Computed values

Cs2CdSe3 (cesium cadmium selenide) in Cc | HSE06 | calculated bandgap energy: 2.38 eV
YCu2Si in P21/m | r²SCAN | calculated bandgap energy: 0.00 eV
Ba2ZnSb2 in Ibam | r²SCANh | calculated bandgap energy: 0.98 eV
(CH4ON2)2(As4O6) in P42/nmc | HSE06+D3 | calculated bandgap energy: 5.06 eV
ScSb3Te6 in P21/m | r²SCAN+rVV10 | calculated bandgap energy: 0.65 eV
ZnAlSbSe in R3m | HSE06 | calculated bandgap energy: 0.99 eV
Lu-Co-Ru compound Lu2CoRu3 in R-3m | r²SCAN | calculated bandgap energy: 0.00 eV
PbS2 (lead sulfide) in P-3m1 | HSE06 | calculated bandgap energy: 0.88 eV
ScInHfS5 in P-1 | r²SCAN+rVV10 | calculated bandgap energy: 1.67 eV
CsK6NaGe4Si4 in P21/c | HSE06 | calculated bandgap energy: 1.57 eV
CaScIO6 in P-31c | HSE06 | calculated bandgap energy: 4.76 eV
TcNiSi2 (technetium nickel silicide) in P21 | r²SCAN | calculated bandgap energy: 0.00 eV